Computed values

DFT (r2SCAN) gives an O atom (bonded to 2 In and 1 Zn; 2.44 Å from the defect) at interstitial H (charge -1; as a hydroxyl; nearest metals Zn at 2.3 Å, Zn at 2.5 Å, Zn at 2.6 Å, In at 2.7 Å and Ga at 3.3 Å) in InGaZnO4 (amorphous) (remark: not checked against measurements; a learned potential made the glass; it may ionize in a larger cell; metals trap two of the electrons, and in HSE06 such forms are almost never as stable as charge +1; without the cell's charged background, about 0.2 eV higher per unit of positive charge; with the core hole its sign may differ) an initial-state oxygen 1s core-electron binding energy minus its mean value in the film without defects of -0.70 eV and an initial-state O 1s core-level shift (CLS) from the same atom's binding energy in the pristine structure of -0.24 eV.